Q: What does rev-vdW-DF2 give for Si3H8* → SiH3SiH2* + SiH3* over CoSi(100) terminated by Co and Si, Cl precoverage 8.5 nm⁻² (1.17 nm² cell) (remark: this method missed its lab check on clean surfaces' barriers; the surface itself rearranges; the layer rearranges into a higher form than its reference, and a lower one may exist; no saddle, and the path may rise further)?
A: The proposed-path peak energy vs. separately adsorbed products is 1.96 eV.

Q: What does rev-vdW-DF2 give for the elementary step HI* → H* + I* on the (110) surface of RhAl terminated by both Al and Rh, pre-covered with 7.9 P per nm² (1.01 nm² cell) (remark: this method missed its lab check on clean surfaces' barriers; the surface itself rearranges; the layer rearranges into a lower form than its reference; the layer has a lower arrangement that the search missed; the search may have missed a lower arrangement of the layer; the products may have a lower form, or attract; no saddle, as the path falls straight to the products; a reactant or product has no intact minimum)?
A: The proposed-path peak energy vs. separately adsorbed products is 0.44 eV.

Task: estimate the r2SCAN+rVV10//rev-vdW-DF2 result for H2(ads) → 2 H(ads) on the Ru(0001) surface with a preadsorbed Me-amd coverage of 3.1 nm⁻² (1.59 nm² cell, Me-amd: N,N'-dimethylacetamidinate) (remark: the same calculation in rev-vdW-DF2 missed its lab check on clean surfaces' barriers; no saddle was found on the path).
Answer: proposed-path peak energy vs. separately adsorbed products 0.94 eV and maximum energy along the proposed reaction path, relative to the gas-phase reactant -0.46 eV

Task: estimate the optB88-vdW//rev-vdW-DF2 result for the reaction SiH2Cl2* → SiH2Cl* + Cl* on Si-terminated TaSi2(10-12) precovered with 7.9 CH3 per nm² (1.53 nm² cell) (remark: the same calculation in rev-vdW-DF2 missed its lab check on clean surfaces' barriers; the surface itself rearranges; the layer has a lower arrangement that the search missed; the layer rearranges into a higher form than its reference, and a lower one may exist; the barrier may be far too high, as the top wasn't joined to the reactant; no saddle, as the path falls straight to the products; further bonds break past the saddle).
Answer: proposed-path peak energy vs. separately adsorbed products 3.20 eV

Task: estimate the r2SCAN+rVV10//rev-vdW-DF2 result for the reaction SiH3CH3* → SiH2CH3* + H* on Si-terminated NbSi2(10-12) precovered with 9.1 Cl per nm² (1.53 nm² cell) (remark: the same calculation in rev-vdW-DF2 missed its lab check on clean surfaces' barriers; the surface itself rearranges; the layer rearranges into a higher form than its reference, and a lower one may exist; the layer rearranges into a lower form than its reference; the layer has a lower arrangement that the search missed; the search may have missed a lower arrangement of the layer; may include a further rebuilding of the surface; the barrier may be far too high, as the top wasn't joined to the reactant; getting through the layer probably has a higher barrier; no saddle, as the path falls straight to the products).
Answer: proposed-path peak energy vs. separately adsorbed products 0.40 eV